First-principles data

monoclinic indium gallium oxide (InGa3O6) [Cm], at 3 GPa / PBEsol (remark: doubtful) / hole mass (harmonic mean over directions): 0.831 m_e
YTaAg3Ga3 [P-4m2] / PET-OMAD-S (machine-learned potential) / bulk modulus: 99 GPa
InBSBr4 [F-43m] / PBE / volume: 32.7 Å³ per atom
hexagonal Pd2CuSn intermetallic [P-6m2] / PBE / volume: 18.9 Å³ per atom
cubic RuCo intermetallic [Pm-3m] / r2SCAN (remark: doubtful: it includes the strain energy of another functional's geometry) / energy relative to the Cmmm structure: -36.02 meV/atom
orthorhombic Pt3Cs2S2Se2 [Fmm2], ε_[100] = -1.5%, uniaxial / PBEsol / volume: 27.4 Å³ per atom
rhombohedral zinc indium aluminum oxide (Zn3InAlO6) [R3m], (0001) biaxial strain, ε∥ = +2%, ε⊥ = 0 / PET-OMat-S (machine-learned potential) / energy relative to the unstrained cell: 9.260 meV/atom / mean in-plane stress, positive in tension: 5.936 GPa
HgCd7S6Te2 [P3m1] / PBEsol / volume: 27.1 Å³ per atom
Au3PdCu4Sn4 [Amm2], -0.75% uniaxial strain along [100] / PBE / density of states within about 0.4 eV of the Fermi level: 0.321 states/eV per atom / uniaxial stress, positive in tension: -0.853 GPa
trigonal aluminum zirconium carbide (Al4ZrC4) [P-3m1], +4.5% [11-20]/[0001] shear strain / r2SCAN / density of states within about 0.4 eV of the Fermi level: 0.103 states/eV per atom / energy relative to the unstrained cell: 9.269 meV/atom / shear stress: 5.635 GPa
MoO2, sheet, +2% biaxial strain in its plane / PBE / electron affinity: 5.96 eV
tetragonal Zn2BNbAs4 [I-4] / PET-MAD-S 1.6 (machine-learned potential) / formation energy: -0.04 eV per atom